DFT results

According to MACE-MPA-0 (machine-learned potential), a (100)-oriented surface of YMnSiN [#129] (thickness t = 3.6 Å) has a γ_surf of 1.61 J/m^2.

According to r²SCAN, a (10-10)-oriented surface of MgLa3Zn4 [#166] (thickness t = 7.3 Å) has a γ_surf of 0.98 J/m^2.

At the GGA-PBEsol level, a (11-20)-oriented surface of ilmenite nickel titanate (thickness t = 10.0 Å) (remark: not the ground state) shows a γ_surf of 1.44 J/m^2.

At the HSE level, a (11-20)-oriented surface of ordered In0.25Ga0.75P0.75As0.25 [#160] (thickness t = 7.9 Å) shows a γ_surf of 0.63 J/m^2.

At the r²SCAN level, the (100) surface of IrCoNi2Al4 [I4mm] (4.0 Å film) shows a γ_surf of 2.11 J/m^2.

At the vdW-DF-C09 level, a (101)-oriented surface of W3RuIr2 [#123] (thickness t = 8.0 Å) (remark: doubtful: it includes the strain energy of another functional's geometry) shows a γ_surf of 4.00 J/m^2.

According to r²SCAN, the (001) surface of RuSeTe [P21/c] (12.3 Å film) has a γ_surf of 0.79 J/m^2.

According to GGA-PBEsol, a (110)-oriented surface of L21 ScAu2Al (thickness t = 4.6 Å) has a γ_surf of 1.25 J/m^2.

According to HSE, a (110)-oriented surface of SrNi2In2 [#12] (thickness t = 11.4 Å) (remark: doubtful: it includes the strain energy of another functional's geometry) has a γ_surf of 0.92 J/m^2.

At the r²SCAN level, a (11-20)-oriented surface of Ir2RhCo3 [#156] (thickness t = 3.9 Å) (remark: doubtful) shows a γ_surf of 2.59 J/m^2.

According to LDA, the (100) surface of HfZrAg [I4mm] (6.4 Å film) (remark: doubtful: it includes the strain energy of another functional's geometry) has a γ_surf of 2.05 J/m^2.

According to r2SCAN+D3(BJ), a (100)-oriented surface of Nb3Ge2 [#127] (thickness t = 6.8 Å) has a γ_surf of 2.70 J/m^2.

At the WC level, a (101)-oriented surface of NaMgSb [#129] (thickness t = 11.8 Å) (remark: doubtful: it includes the strain energy of another functional's geometry) shows a γ_surf of 0.65 J/m^2.

At the r²SCAN level, a (10-11)-oriented surface of MnSn [#191] (thickness t = 4.2 Å) shows a γ_surf of 1.03 J/m^2.

At the GGA-PBEsol level, a (100)-oriented surface of Sr2As [#139] (thickness t = 11.9 Å) shows a γ_surf of 0.50 J/m^2.

At the HSE level, the (110) surface of LaPtAuGa2 [P4/nmm] (4.4 Å film) (remark: doubtful: it includes the strain energy of another functional's geometry) shows a γ_surf of 1.08 J/m^2.